Computed values

crystal, system, functional, remark, result
Ru(0001) with one hcp-bound O atom per four top-layer Ru atoms (2×2 periodicity), "C atom (in C5H5; bonded to H and 2 C, and to Ru of the surface; C-C 1.42 to 1.46 Å, C-surface Ru 2.40 Å; one of 2 alike) of the adsorbed product of the step RuCp2 → Ru(C5H5)* + C5H5*, at a coverage of 0.99/nm²", RPBE ΔSCF on r2SCAN+rVV10 geometries, "its lab check passed, but had no case like this; the product may have lower forms", BE(C 1s) relative to the Fermi edge with single-line experimental calibration 284.32 eV
amorphous SiO2 with 4.1 OH/nm², "band of the antisymmetric deformation of CH3 bonded to C (mixed with the scissor of CH2 bonded to C and N; antisymmetric deformation of CH3 bonded to N; 7 modes per cell) at the reacting site before the step O-H* + O-Hf(NEtMe)3* → (O)2Hf(NEtMe)2* + HNEtMe (earlier: Hf(NEtMe)4 binds at O-H and loses NEtMe as HNEtMe), 1.5 nm² surface cell", r2SCAN+rVV10, "such values missed their lab check in r2SCAN+rVV10; one small patch, and a learned potential made the glass", harmonic wavenumber of the lowest mode in the band 1469 cm⁻¹; harmonic frequency ω of the band's highest-frequency mode 1495 cm⁻¹; harmonic vibrational wavenumber for light polarised along the surface normal 1484 cm⁻¹; harmonic vibrational frequency (E ∥ surface) 1478 cm⁻¹
aqueous oxidation of the Si-Si bond of Si(OH)-Si under the dimer of a nine-atom cage cut from Si(100) and capped with H (a cluster model of silicon) by HO2⁻, "microsolvated by 3 additional H2O, c(etchant) = 1 mol/L, oxidation in multiple steps", r2SCAN-D4/SMD//B3LYP-D4, this method missed its lab check; the change with temperature is unreliable, log10 of the pseudo-first-order Eyring rate constant per bond in s⁻¹ at 80 °C and 1 mol/L etchant 7.7
the intermediate in the aqueous cleavage of the Si-N bond of Si(NH2)3-NH2 (a cluster model of silicon nitride) by acetic acid, "3 further explicit waters, etchant at 1 mol/L, associative path; at this point: adduct", ωB97M-V/SMD//B3LYP-D4, -, Si(central)–N(leaving) Wiberg index 0.42; IAO charge on the central Si atom 1.71 e; IAO atomic charge on the departing N atom -0.78 e; new-bond Si–O Wiberg index 0.46